According to r2SCAN meta-GGA, orthorhombic GaAuPd₂ (Fmmm) has a Pd-4d N(E_F) per eV per Pd atom of 0.089, an Au-5d N(E_F) per eV per Au atom of 0.044, a Ga-4s N(E_F) per eV per Ga atom of 0.088 and a Ga-4p N(E_F) per eV per Ga atom of 0.15.

At the r2SCAN meta-GGA level, monoclinic CaAsP (Cc) shows a C44 of 36.8 GPa, a C55 of 34.5 GPa, a C66 of 35.6 GPa, a C15 of 0.6 GPa, a C25 of -7.8 GPa and a C35 of -11.6 GPa.